First-principles data

Calculations on the reaction Hf(NO3)4 → Hf(NO3)3* + NO3* at a full inhibitor layer of acetic acid (bound by AcOH + OH* → C2H3O2* + H2O; 6.7 per nm²) on OH-terminated amorphous HfO$_2$ (6.7 OH nm⁻²) (1.19 nm² cell, gas at 10 Pa) with transition-state theory on rev-vdW-DF2//r2SCAN+rVV10 (remark: not checked against measurements; a higher saddle may lie on the way; a surface atom is drawn up, over an unknown barrier; no saddle was found; one patch of a glass that a learned potential made; the product can fall back, so it assumes a further step that takes 1 s; the products lie above the transition state; with estimated vibrations) yield a log10 of the net turnover frequency in s⁻¹ at 150 °C, neglecting competing reactions of -26.5, a log10 of the net turnover frequency in s⁻¹ at 250 °C, neglecting competing reactions of -23.8 and a log10 of the net turnover frequency in s⁻¹ at 350 °C, neglecting competing reactions of -22.5.
With transition-state theory on optB88-vdW//r2SCAN+rVV10, we obtain for Si(NCO)4 adsorbed on a full inhibitor layer of (dimethylamino)trimethylsilane (bound by SiMe3(NMe2) + H* → SiC3H9* + C2H7N; 0.7 per nm²) on methylated a-SiO$_2$ representing SiOCH, with surface densities of 2.8 nm⁻² for Si-CH$_3$ and 1.4 nm⁻² for OH (1.45 nm² cell, gas at 10 Pa) (remark: not checked against measurements; one patch of a glass that a learned potential made; the slab may have a lower form; with estimated vibrations) a lg θ$_{eq}$ for molecular adsorption at 250 °C, with no reactions considered of -5.3.
Calculations on the reaction [C7H5O2]* + Ru(EtCp)2 → EtCp* + [C7H5O2]Ru(EtCp)* (Ru(EtCp)2 = bis(ethylcyclopentadienyl)ruthenium) at a full inhibitor layer of benzoic acid (bound by PhCOOH → C7H5O2* + ½ H2; 1.9 per nm²) on Ru(0001) (clean surface) (1.57 nm² cell, gas at 10 Pa) with transition-state theory on rev-vdW-DF2//r2SCAN+rVV10 (remark: not checked against measurements; from a constrained structure, not a true saddle; its electronic state is in doubt; the final products' energy is unknown; with estimated vibrations) yield a log10 of the net turnover frequency in s⁻¹ at 150 °C, neglecting competing reactions of -43.2, a log10 of the net turnover frequency in s⁻¹ at 250 °C, neglecting competing reactions of -35.3 and a log10 of the net turnover frequency in s⁻¹ at 350 °C, neglecting competing reactions of -29.8.
With optB88-vdW//r2SCAN+rVV10, we obtain for the reaction WOCl4 → WOCl3* + Cl* at a full inhibitor layer of butanethiol (bound by BuSH → C4H9S* + ½ H2; 6.1 per nm²) on W(110) (clean surface) (1.48 nm² cell) (remark: not checked against measurements; the inhibitors move aside, over an unknown barrier; the top may be a constrained point on the way into the layer; the top of the way in, as none of the reaction's own was located) an apparent activation energy relative to the separated reactants of 2.59 eV.
Calculations on bis(tert-butylimido)bis(dimethylamido)molybdenum adsorbed on wurtzite CoO(0001) with 5.7 bridging OH per nm² (a model of native cobalt oxide) (1.40 nm² cell) with transition-state theory on HSE06-D3(BJ)//r2SCAN+rVV10 (remark: not checked against measurements) yield an Arrhenius activation energy for molecular desorption (250 °C) of 1.52 eV, a 150 °C rate constant for desorption as the intact molecule, as log10(k/s⁻¹) of 5.0, a 250 °C rate constant for desorption as the intact molecule, as log10(k/s⁻¹) of 8.5, a 350 °C rate constant for desorption as the intact molecule, as log10(k/s⁻¹) of 10.9 and a 450 °C rate constant for desorption as the intact molecule, as log10(k/s⁻¹) of 12.5.
With transition-state theory on r2SCAN+rVV10, we obtain for the reaction Ru(EtCp)(NC4H4) → C11H12NRu* + H* (by C-H scission, on the surface's metal atoms; Ru(EtCp)(NC4H4) = (ethylcyclopentadienyl)(pyrrolyl)ruthenium) at a full inhibitor layer of aniline (bound by aniline → C6H6N* + ½ H2; 4.5 per nm²) on bare (100) face of TiN (1.78 nm² cell, gas at 10 Pa) (remark: not checked against measurements; from a constrained structure, not a true saddle; its electronic state is in doubt; the inhibitors move aside, over an unknown barrier; with estimated vibrations) a k$_B$ T² d ln k/dT for the reaction from the adsorbed state at 250 °C of 4.60 eV, a base-10 logarithm of the Arrhenius A factor for reaction from the adsorbed precursor state in s⁻¹ at 250 °C of 13.1 and a decadic logarithm of the rate coefficient in s⁻¹ for reaction out of the adsorbed state at 250 °C of -31.2.
Calculations on H2 adsorbed on Cu2O(100) with 5.6 bridging OH per nm² (a model of copper's native oxide), carrying the product of CoCp(CO)2 → C7H4CoO2* + H* (by C-H scission) (1.43 nm² cell) with optB88-vdW//r2SCAN+rVV10 (remark: not checked against measurements; the precursor's own reaction is doubtful) yield a non-dissociative adsorption energy (negative if bound) of -0.12 eV.
Calculations on the reaction [C5H4N]* + Ru(tmm)(CO)3 → [C5H4N]Ru(tmm)(CO)2* + CO (Ru(tmm)(CO)3 = tricarbonyl(trimethylenemethane)ruthenium) at a full inhibitor layer of pyridine (bound by pyridine → C5H4N* + ½ H2; 4.7 per nm²) on Cu(111) (clean surface) (1.48 nm² cell, gas at 10 Pa) with transition-state theory on optB88-vdW//r2SCAN+rVV10 (remark: not checked against measurements; from a constrained structure, not a true saddle; with estimated vibrations) yield a decadic logarithm of the rate coefficient in s⁻¹ for reaction out of the adsorbed state at 250 °C of -15.6 and a log10 of the reaction probability at 250 °C of -28.3.
Calculations on the reaction C2H5O* → C2H5* + O* at a full inhibitor layer of ethanol (bound by EtOH → C2H5O* + ½ H2; 5.9 per nm²) on Mo(110) (clean surface) (1.54 nm² cell) with rev-vdW-DF2//r2SCAN+rVV10 (remark: r2SCAN+rVV10 missed its lab check on layers' densities and losses; the products may lie far above their lowest places; the reference surface relaxed to a lower form) yield a reaction energy ΔE, products in the adsorbed state of -0.68 eV.
Calculations on tetrakis(dimethylamido)hafnium adsorbed on β-Si$_3$N$_4$(0001) functionalized with Si-H (6.0 nm⁻²) and NH (6.0 nm⁻²) (1.50 nm² cell) with transition-state theory on ωB97M-V//r2SCAN+rVV10 (remark: not checked against measurements) yield a 150 °C rate constant for desorption as the intact molecule, as log10(k/s⁻¹) of 9.9 and a 250 °C rate constant for desorption as the intact molecule, as log10(k/s⁻¹) of 12.0.